1. monoclinic C1 Cl1 O2 Pb1 (C2/m, #12), (1 1 0) surface plane, film 8.3 angstroms in thickness: DFT-HSE06 electron affinity 3.0 eV
2. Pb4 S2 Se1 Te1, two-dimensional structure: DFT-r2SCAN (remark: doubtful) electron affinity 2.8 eV
3. cubic Au1 P1 Sr1 (P2_13, #198), (0 0 1) surface plane, film 6.5 angstroms in thickness: HISS electron affinity 3.4 eV
4. Cs2PdH2 (Pnnm), (001) surface, 10.8 Å film: r²SCAN+SOC electron affinity 0.9 eV
5. monoclinic Bi1 F1 O3 S1 (P2_1/m, #11), (1 0 0) surface plane, film 9.1 angstroms in thickness: HSEsol+SOC electron affinity 3.6 eV
6. I4 Mg1 V1, neutral antisite I on the vanadium sublattice (I_V) in a sheet, 36-atom host supercell: DFT-HSE06 electron affinity 5.1 eV
7. tetragonal Cl4 K1 Tl1 (I4_1/a, #88), (0 0 1) surface plane, film 3.8 angstroms in thickness: mBEEF electron affinity 4.7 eV
8. monoclinic F3 In1 Tl1 (C2/m, #12), (0 1 0) surface plane, film 6.5 angstroms in thickness: DFT-HSE06 electron affinity 3.1 eV